Calculated properties

crystal & symmetry & theory & result \\
\hline
monoclinic Pb$_{8}$MnFe$_{2}$F$_{24}$ & P2$_{1}$/c, No. 14 & r2SCAN+U & mean spins with what they induce (Mn) 5 μB; mean spins with what they induce (Fe) 5 μB \\
orthorhombic CaTmCuSe$_{3}$ & Cmcm, No. 63 & r2SCAN meta-GGA & energy of formation -1.73 eV per atom \\
orthorhombic Sc$_{4}$CCl$_{6}$ & Pbam, No. 55 & r2SCAN meta-GGA & volume 22.8 Å³ per atom \\
CaTaNbIr2 & I-4m2 & r2SCAN meta-GGA & plasma frequency 3.65 eV; rms Fermi velocity 4.34 ×10⁵ m/s; resistivity times mean free path 17.3 ×10⁻¹⁶ Ω m²; lowest plasma frequency 3.60 eV; highest plasma frequency 3.74 eV; resistivity times mean free path along best axis 14.3 ×10⁻¹⁶ Ω m² \\
monoclinic Zr$_{2}$CoBi & P2$_{1}$/m, No. 11 & r2SCAN meta-GGA & shear modulus 55.2 GPa; Young's modulus 141 GPa; Poisson ratio 0.27; density 8.92 g/cm³; hydrostatic bulk modulus 103 GPa; universal anisotropy index 0.53 \\
tetragonal La$_{2}$CoPt$_{3}$Si$_{4}$ & P$\bar{4}$m2, No. 115 & r2SCAN meta-GGA & bulk modulus 143 GPa \\
monoclinic Ba$_{2}$RuO$_{2}$Se$_{2}$ & C2/m, No. 12 & r2SCAN meta-GGA & bulk over shear modulus 1.93; longitudinal sound speed 3.94 km/s; transverse sound speed 2.18 km/s; mean sound speed 2.43 km/s; Debye temperature 257 K; minimum lattice thermal conductivity 0.58 W/(m K) \\
Sr2La2MgTi3O12 & P21/c & r2SCAN shifted to the HSE06 gap & refractive index at 589 nm (at 13° from c) 2.23; refractive index at 589 nm (along b) 2.26; refractive index at 589 nm (at 13° from a) 2.29 \\
tetragonal CaIrPtGa$_{2}$ & P4/nmm, No. 129 & r2SCAN meta-GGA & elastic constant (C11) 159 GPa; elastic constant (C12) 93.3 GPa; elastic constant (C13) 119 GPa; elastic constant (C33) 186 GPa; elastic constant (C44) 37.8 GPa; elastic constant (C66) 43.3 GPa \\
cubic K$_{2}$CaVF$_{6}$ & Fm$\bar{3}$m, No. 225 & r2SCAN+U shifted to the HSE06 gap & onset of direct absorption at 10 per μm 5.93 eV; direct absorption at 589 nm 0.00 per μm; efficiency of an ideal solar cell 0.5 μm thick by direct absorption 0.0 % \\
tetragonal TiZn$_{12}$ & I4/mmm, No. 139 & r2SCAN meta-GGA & volume 14.4 Å³ per atom \\
Ba2CeF8K & I-4m2 & r2SCAN+U & other spins edge below the valence band top 4.32 eV; other spins edge above the conduction band bottom 0.84 eV \\
CsAlF4·2H2O & C2/c & r2SCAN meta-GGA & elastic constant (C44) 9.2 GPa; elastic constant (C55) 22.3 GPa; elastic constant (C66) 15.1 GPa; elastic constant (C15) 2.8 GPa; elastic constant (C25) 3.9 GPa; elastic constant (C35) 2.2 GPa \\
tetragonal Nb$_{2}$Ir$_{2}$InSb & I$\bar{4}$2d, No. 122 & GW (G₀W₀@r2SCAN) & calculated band gap 0.70 eV \\
triclinic CuS$_{2}$O$_{7}$ & P$\bar{1}$, No. 2 & r2SCAN+U & electrons per atom (filled shells, Cu 3d) 9.1; band centre from the valence band top (filled shells, Cu 3d) -2.95 eV; electrons per atom (filled shells, S 3p) 1.3; band centre from the valence band top (filled shells, S 3p) -6.46 eV; electrons per atom (filled shells, O 2p) 4.9; band centre from the valence band top (filled shells, O 2p) -3.09 eV \\
rhombohedral Rb$_{2}$Co$_{3}$AcF$_{12}$ & R$\bar{3}$, No. 148 & HSE06 hybrid DFT & sizes of the largest moments within atomic spheres (Co) 2.86 μB \\
monoclinic Mg$_{2}$CrWO$_{6}$ & P2$_{1}$/c, No. 14 & r2SCAN+U shifted to the HSE06 gap & refractive index at long wavelengths 2.35; electronic permittivity 5.52; refractive index at 589 nm 2.41; birefringence at long wavelengths 0.093; birefringence at 589 nm 0.206; onset of direct absorption at 1 per μm 1.44 eV \\
tetragonal Pd$_{5}$Cu$_{4}$In & P4/mmm, No. 123 & r2SCAN meta-GGA & shear modulus 50.5 GPa; Young's modulus 138 GPa; Poisson ratio 0.36; density 10.7 g/cm³; hydrostatic bulk modulus 165 GPa; universal anisotropy index 3.8 \\
cubic In$_{7}$Cl$_{9}$ & Pa$\bar{3}$, No. 205 & r2SCAN with spin–orbit coupling & valence spin splitting 0.00 meV; valence spin splitting coefficient α 0.00 eV Å; conduction spin splitting 0.00 meV; conduction spin splitting coefficient α 0.00 eV Å \\
V2MoO8 & C2/m & r2SCAN meta-GGA & mean Bader charge (V) 2.35 e; mean Bader charge (Mo) 2.97 e; mean Bader charge (O) -0.96 e \\
monoclinic C$_{10}$H$_{14}$MnO$_{12}$ & C2/c, No. 15 & HSE06 hybrid DFT & calculated least direct gap 3.85 eV \\
monoclinic Rb$_{3}$K$_{2}$TlF$_{6}$ & C2/m, No. 12 & r2SCAN meta-GGA & electron density of states mass 3.6 m_e; effective density of conduction states at 300 K 1.7e+20 per cm³; distance to the next conduction band 0.46 eV; hole mass 4.4 m_e; hole density of states mass 6.4 m_e; effective density of valence states at 300 K 4e+20 per cm³ \\
monoclinic Au$_{3}$InBi & P2$_{1}$/m, No. 11 & r2SCAN meta-GGA & quadrupole coupling size (Bi) 287 MHz; highest NQR line (Bi) 47.3 MHz \\
Fr2NaAcCl6 & Fm-3m & r2SCAN+rVV10 & calculated least direct gap 5.57 eV; calculated band gap with spin-orbit coupling 5.55 eV; calculated least direct gap with spin-orbit coupling 5.55 eV \\